DFT results

crystal; space group; system; functional; workfunction [eV]
MoPd3; R-3m; (11-20) surface, 11.0 Å film; HISS; 4.47
monoclinic SrRhBi; P21/m, monoclinic; (010) face, 11.3 Å film; optB88-vdW; 3.17
Mg4In5Ga; -; film, in (001) orientation,, about 14 Å thick (on the ordered crystal's own axes), with Hg for the outermost In; DFT (PBEsol); 3.93
cubic Sr2P; Fd-3m, cubic; (001) face, 9.3 Å film; r2SCAN meta-GGA; 2.66
NbRh; -; film, in (001) orientation,, about 11 Å thick, with V for the outermost Nb; DFT (PBEsol); 4.51
TiRuRhZn; -; (110) film, about 9 Å thick; HISS+SOC; 4.61
SrAgO2; C2/m; (110) surface, 20.0 Å film; DFT (PBEsol); 5.38
tetragonal Mg4Ag5Zn; P4/mmm, tetragonal; (110) face, 9.2 Å film; HSE12; 4.12